{"compound": "CaMn(PO₄)₂", "space_group": "P-3", "method": "r2SCAN+U", "valence band effective density of states N_v at room temperature [cm⁻³]": 1.4e+20, "energy separation to the next valence band of the same spin [eV]": 0.29, "depth of the opposite-spin valence-band top below the VBM [eV]": 0.05}